DFT results

RbRhAs2O7 (space group P-1) by r²SCAN + SOC -> spin splitting ΔEVB 0.00 meV, coefficient α of the SOC-induced valence-band spin splitting 0.00 eV Å, spin splitting ΔCB 0.00 meV, spin-splitting coefficient α for conduction electrons 0.00 eV Å
GeSi (space group C2/m) by r²SCAN + SOC -> spin splitting ΔEVB 0.00 meV, coefficient α of the SOC-induced valence-band spin splitting 0.00 eV Å, spin splitting ΔCB 0.00 meV, spin-splitting coefficient α for conduction electrons 0.00 eV Å
spinel CuAl5S8 by r²SCAN + SOC -> spin splitting ΔEVB 13 meV, spin splitting ΔCB 0.00 meV
cesium hexafluorohafnate (Cs2HfF6) (space group P-3m1) by r²SCAN + SOC -> spin splitting ΔEVB 0.00 meV, coefficient α of the SOC-induced valence-band spin splitting 0.00 eV Å, spin splitting ΔCB 0.00 meV, spin-splitting coefficient α for conduction electrons 0.00 eV Å
Ca3Cu2Br8 (space group C2/m) by r²SCAN + SOC -> spin splitting ΔEVB 0.00 meV, coefficient α of the SOC-induced valence-band spin splitting 0.00 eV Å, spin splitting ΔCB 0.00 meV, spin-splitting coefficient α for conduction electrons 0.00 eV Å
KNa2AlH6 (space group R3) by r²SCAN + SOC -> spin splitting ΔEVB 4 meV, spin splitting ΔCB 0.00 meV
C2H8NBr (space group P21/m) by r²SCAN + SOC -> spin splitting ΔEVB 0.00 meV, coefficient α of the SOC-induced valence-band spin splitting 0.00 eV Å, spin splitting ΔCB 0.00 meV, spin-splitting coefficient α for conduction electrons 0.00 eV Å
K2GaAs2 (space group P21/c) by r²SCAN + SOC -> spin splitting ΔEVB 0.00 meV, coefficient α of the SOC-induced valence-band spin splitting 0.00 eV Å, spin splitting ΔCB 0.00 meV, spin-splitting coefficient α for conduction electrons 0.00 eV Å